First-principles data

Q: What does r2SCAN on r2SCAN+rVV10 geometries give for a Si atom (bonded to H and 3 C) of intact adsorbed SiHMe3 on hydroxylated m-HfO2(-111) slab with 2.3 singly coordinated and 2.3 bridge-bonded OH groups per nm² of surface (adsorption density 0.76 nm⁻²)?
A: The net Bader charge of the silicon atom in the ground state is 2.75 e, the Bader atomic charge q(Si) in the core-hole final state, hole charge counted is 1.81 e and the increase in the adsorbate's Bader electron population with the core hole (an overestimate of the charge transfer) is 0.12.

Task: estimate the HSE06 ΔSCF on r2SCAN+rVV10 geometries result for a surface Si atom (bonded to 3 Si, and to C and Al of the adsorbate; 0.4 Å below the adsorbate-free surface's top heavy atom) beside intact adsorbed AlHMe2 on bare Si(100) in the p(2×2) buckled-dimer reconstruction (adsorption density 0.85 nm⁻²) (remark: its lab check passed, but had no case like this; at best metastable, as a reacted form is lower).
Answer: Si 2p3/2 binding energy (referenced to the vacuum level of the adsorbate-free surface, calibrated to one measured line) 105.12 eV and Si 2p3/2 core-level shift with respect to the substrate line 0.83 eV

Q: What does DFT-r2SCAN give for Ru (Fm-3m) ([111] tensile deformation with full transverse and shear relaxation) (remark: past the first instability in r2SCAN)?
A: The [1-10] lateral strain at a longitudinal tensile strain of 5% is -0.8 %, the [1-10] lateral strain at a longitudinal tensile strain of 7.5% is -1.1 %, the [1-10] lateral strain at a longitudinal tensile strain of 10% is -1.4 %, the [1-10] lateral strain at a longitudinal tensile strain of 12.5% is -1.7 %, the [1-10] lateral strain at a longitudinal tensile strain of 15% is -2.0 % and the [1-10] lateral strain at a longitudinal tensile strain of 17.5% is -2.3 %.

Task: estimate the DFT-HSE06 result for a Fe-on-Ti substitution (FeTi) in anatase TiO2 (charge +1, spin 3/2, about D2d symmetry, nucleus: Fe with 6 O at 1.85 to 1.86 Å, part of the defect and with the most spin) (remark: transition-metal guests' couplings missed their lab check; a lower, rearranged state exists; the orbital term is left out, and may be large).
Answer: ⁵⁷Fe isotropic HFC constant -15.0 MHz and axial component T of the ⁵⁷Fe hyperfine tensor (A∥ = a_iso + 2T) -0.01 MHz

Q: What does r2SCAN+rVV10 give for a free-standing (110) slab of monoclinic (P21/c) ZrO2 with 8 cation layers (double-sided H2O adsorption, 1 per side per 39 Å² cell) (remark: not checked against measurements)?
A: The surface stress along the 5.29 Å cell edge (tensile positive) is -1.99 N/m, the surface stress σ_s perpendicular to the 5.29 Å cell vector (negative if compressive) is 0.39 N/m and the absolute in-plane shear surface stress parallel to the 5.29 Å cell edge is 0.19 N/m.

Q: What does PBEsol ΔSCF on r2SCAN+rVV10 geometries give for a Si atom (bonded to H and 3 Cl, and to N of the surface) of intact adsorbed SiHCl3 on pristine TiN(100) (adsorption density 0.86 nm⁻²) (remark: its lab check passed, but had no case like this; at best metastable, as a reacted form is lower)?
A: The Si 2p3/2 binding energy (referenced to the Fermi level, calibrated to one measured line) is 101.80 eV.

Q: What does DD-PBE0 on HSE06 geometries give for a H interstitial (H(i)) in alpha-quartz SiO2 (P3221) (0 charge state, S = 1/2, symmetry close to C2) (remark: this charge is never the stable one)?
A: The total net spin on hydrogen atoms is 0.84 electrons, the total net spin on oxygen atoms is 0.16 electrons and the total net spin on silicon atoms is 0.00 electrons.

Task: estimate the rev-vdW-DF2 on r2SCAN+rVV10 geometries result for the reaction Si-O + H2O → Si-OH + H-O of one molecule with one Si-O bond in amorphous Zn2SiO4 (at one 1.66 Å bond picked as typical, with the attacked Si bonded to 4 O, and the leaving O to 2 Si and 1 Zn at angles of 120° and 121° to the bond) (remark: not checked against measurements; a learned potential made the glass; other bonds change too; the search is unsure in glasses with a metal; includes a lasting rearrangement of the glass).
Answer: insertion energy of the intact molecule from the gas phase to a site beside the bond in the empty glass 0.10 eV

Q: What does r2SCAN-D4//PBE0-D3(BJ) give for the gas-phase reaction SiH2Br2 + NH3 → SiH2Br(NH2) + HBr?
A: The enthalpy of reaction at 298 K is 24.5 kJ/mol.

Q: What does HSEsol give for the vacancy-As pair (VGe–AsGe) in tetragonal GeO2 (most favourable atomic arrangement for each defect charge) (remark: the supercell may bias an open shell's anisotropy; not checked against measurements)?
A: The minimum principal component of the elastic dipole tensor, charge state -2, Fermi level at the valence band maximum (positive for expansion) is -0.2 eV, the P_2 (principal elastic dipole components ordered P_1 ≤ P_2 ≤ P_3, positive = expansive), q = -2, E_F = E_VBM is 8.0 eV and the largest principal elastic dipole component, q = -2, Fermi level referenced to and set at the VBM (positive sign for lattice dilation) is 9.1 eV.

Q: What does DFT-HSE06 give for a missing In atom (VIn) in InGaZnO4 (P2/m) (ordered cation sublattice, most stable configuration taken separately for each charge state) (remark: an unsure charge correction; not checked against measurements)?
A: The relaxation volume in charge state -3 with the Fermi level at the valence band maximum is 1.6 Å3 and the defect relaxation volume in charge state -3 at E_F = E_CBM is -9.5 Å3.

Q: What does DD-r2SCAN give for a Rh interstitial (Rh(i)) in 4H-SiC (M_tot = 2 μ_B at q = +1, M_tot = 1 μ_B at q = 0, metastable state at q = 0) (remark: the spin is unsure; such values missed their lab check)?
A: The E_em^vert (e⁻ capture, initial q = +1) is 0.63 eV, the vertical photoionization energy for electron emission from charge state 0 is 2.79 eV, the E_em for hole capture at q = 0 (vertical, if radiative) is 0.71 eV and the optical ionization energy (vertical) for hole detrapping from charge +1 is 2.87 eV.